Within LDA, a neutral tin-site vacancy (V_Sn) in Ge3 Si2 Sn1 (P3m1, No. 156) (24-atom cell) is found to have a D(E) averaged from about 0.4 eV below to about 0.4 eV above EF of 0.253 states/eV per atom.
TiMoS2Te2 (P3m1) was studied in LDA, where its D(E) averaged from about 0.4 eV below to about 0.4 eV above EF equals 0.469 states/eV per atom.
Within PBE, dyscrasite (Ag3Sb) (Pmm2, No. 25) is found to have a D(E) averaged from about 0.4 eV below to about 0.4 eV above EF of 0.306 states/eV per atom.
Within PBE+D3(BJ), CSi3 (P-4m2) is found to have a D(E) averaged from about 0.4 eV below to about 0.4 eV above EF of 0.141 states/eV per atom.
MgMnMo2N4 (P-3m1) was studied in AM05, where its D(E) averaged from about 0.4 eV below to about 0.4 eV above EF equals 0.303 states/eV per atom, its spin polarization near the Fermi level equals 3.09 % and its largest on-site spin moment equals 1.890 μ_B.
Within revPBE, Co2 Si2 Zr1 (I4/mmm, No. 139) is found to have a D(E) averaged from about 0.4 eV below to about 0.4 eV above EF of 0.569 states/eV per atom.
Within AM05, a neutral copper-site vacancy (V_Cu) (next to 1 As, 4 Cu and 4 Sb) in ordered Cu2Sb0.5As0.5 (P4mm, No. 99) (24-atom cell) is found to have a D(E) averaged from about 0.4 eV below to about 0.4 eV above EF of 0.338 states/eV per atom.
Within r²SCAN, nickel monoaluminide (R-3m, No. 166) is found to have a D(E) averaged from about 0.4 eV below to about 0.4 eV above EF of 0.456 states/eV per atom.
Within WC, C49 hafnium disilicide is found to have a D(E) averaged from about 0.4 eV below to about 0.4 eV above EF of 0.274 states/eV per atom.
Within LDA, Ge1 Si1 Ti1 V1 (Cm, No. 8) is found to have a D(E) averaged from about 0.4 eV below to about 0.4 eV above EF of 0.690 states/eV per atom.
Within PBE, diniobium carbide (Pnma, No. 62) is found to have a D(E) averaged from about 0.4 eV below to about 0.4 eV above EF of 0.458 states/eV per atom.
In experiments on Al (Fm-3m), the shear modulus is 25 GPa (fcc, 298 K), the Young's modulus is 69 GPa (wire), the C11 is 108.2 GPa (single crystal, 293 K, isothermal), the C12 is 61.3 GPa (fcc) and the C44 is 28.3 GPa (fcc, single crystal). Al (Fm-3m) was studied in optB88-vdW, where its D(E) averaged from about 0.4 eV below to about 0.4 eV above EF equals 0.412 states/eV per atom, its GH equals 19.26 GPa, its Young's modulus E in the Hill approximation equals 52.88 GPa, its single-crystal elastic constant C11 equals 91.62 GPa, its single-crystal elastic constant C12 equals 58.27 GPa and its single-crystal elastic constant C44 equals 21.20 GPa.